Within r2SCAN meta-GGA, cubic Sc4Ir7As6 (Im-3m, No. 229) is found to have a bulk modulus of 187 GPa. Within r2SCAN meta-GGA, tetragonal Zr11N16 (P-4, No. 81) is found to have a bulk modulus of 199 GPa. γ-CuTi-type TiAg was studied in r2SCAN meta-GGA, where its bulk modulus equals 120 GPa. UCr4C4 (I4/m) was studied in r2SCAN meta-GGA, where its bulk modulus equals 188 GPa. Within DFT-LDA, WMoRe2 (Fm-3m) is found to have a bulk modulus of 357 GPa. Within r2SCAN meta-GGA, Fe2Pd6B (Fm-3m) is found to have a bulk modulus of 178 GPa. Within r2SCAN meta-GGA, monoclinic MnAuTe4 (P21/c, No. 14) is found to have a bulk modulus of 43 GPa. Within r²SCAN+rVV10, orthorhombic RuOsTe4 (P21212, No. 18) is found to have a bulk modulus of 127 GPa. Within r2SCAN meta-GGA, monoclinic NaLiCdGeO4 (Pc, No. 7) is found to have a bulk modulus of 77 GPa. hexagonal Zr2AlN (P63/mmc, No. 194) was studied in r²SCAN+rVV10, where its bulk modulus equals 153 GPa. Within r2SCAN meta-GGA, NiAs-type manganese monoantimonide (P63/mmc, No. 194) is found to have a bulk modulus of 55 GPa. orthorhombic MgZnO2 (Pna21, No. 33) was studied in r2SCAN meta-GGA, where its bulk modulus equals 137 GPa.